Simulation summary

HSE06 run on CuGa3As2Te2 in P-4m2 finished: V/N = 25 Å³ per atom